* CaLaMnRuO6 (Pc): r2SCAN+U V/N 12.2 Å³ per atom
* AlGe₂LaO₇ (P2₁/c): DFT (r2SCAN) bandgap (r2SCAN, SOC not included) 4.17 eV
* orthorhombic chromium molybdate: r2SCAN+U enthalpy of formation -2.06 eV/atom
* Ag4MnGe2S7 (Cc): r2SCAN shifted to the HSE06 gap static index of refraction (electronic only) 2.49, high-frequency dielectric constant ε∞ 6.22, n at 589 nm 2.75, Δn (long-wavelength limit) 0.062, birefringence at a wavelength of 589 nm 0.119, direct absorption onset at α = 1 μm⁻¹ 2.25 eV
* Cs₄ScSe₈Y₃ (R3̄m): r2SCAN+rVV10 DOS effective mass md* of the conduction band 0.86 m₀, conduction band effective density of states Nc at 300 K 2e+19 cm⁻³, spacing of the two lowest CBs 0.02 eV, mh* 0.73 m₀, mdh* 1.5 m₀, valence band effective density of states Nv at 300 K 4.6e+19 cm⁻³
* LiS₄SnU (Imma): r2SCAN+rVV10 bandgap calculated with spin–orbit coupling (SOC) 0.00 eV
* FeInIrTi (F4̄3m): DFT (r2SCAN) V/N 15.3 Å³ per atom
* BIN₂Sr₂ (P2₁/m): r2SCAN shifted to the HSE06 gap static index of refraction (electronic only) 1.90, high-frequency dielectric constant ε∞ 3.62, n at 589 nm 1.95, Δn (long-wavelength limit) 0.077, birefringence at a wavelength of 589 nm 0.086, constringence 26
* C₇H₇Cl₂CuN₇ (P1̄): r2SCAN+rVV10 spontaneous magnetization 0.041 T
* InPt₂Y₂ (P4/mbm): DFT (r2SCAN) reflectance trough wavelength 400 nm, minimum reflectance of the dip 43 %
* GaO₆PdRh (P4₂nm): hybrid DFT (HSE06) computed band gap 1.30 eV
* Mn₄NbTa₅ (P4/mmm): DFT (r2SCAN) bare intraband plasma frequency ħω_p 4.30 eV, smallest principal Drude plasma energy ħω_p 3.17 eV, lowest plasmon frequency 21.60 eV, solar absorptance αs (opaque) 41 %, light transmittance τv of a 10 nm layer 14 %, hyperbolic bandwidth 0.00 eV
* Ca10Sn6F (I-42m): DFT (r2SCAN) interband part of Im ε(ω) at a photon energy of 0.5 eV 9.0, interband part of Im ε(ω) at a photon energy of 0.75 eV 5.7, interband part of Im ε(ω) at a photon energy of 1 eV 3.9, interband part of Im ε(ω) at a photon energy of 1.25 eV 5.5, interband part of Im ε(ω) at a photon energy of 1.5 eV 8.3, interband part of Im ε(ω) at a photon energy of 2 eV 22
* Cs₂H₆IrLi (P3̄m1): r2SCAN shifted to the HSE06 gap with spin–orbit coupling direct absorption onset at α = 1 μm⁻¹ 4.63 eV, computed E_onset − Eg 0.48 eV, direct absorption onset at α = 10 μm⁻¹ 5.71 eV, optical absorption coefficient for vertical transitions at a wavelength of 589 nm 0.00 per μm, ideal PCE at 0.5 μm absorber thickness (direct transitions only) 0.0 %
* InSeSn (I4/mmm): r2SCAN+rVV10 Drude plasma energy ħΩ_p 5.61 eV, RMS Fermi velocity 10.2 ×10⁵ m/s, ρ·λ 16.8 ×10⁻¹⁶ Ω m², smallest principal plasma frequency 4.18 eV, ωp,max 6.21 eV, resistivity–mean free path product along the best axis 13.6 ×10⁻¹⁶ Ω m²
* Au₂MgSc (Fm3̄m), 197Au Mössbauer effect: DFT (r2SCAN) quadrupolar splitting for Au 0.00 mm/s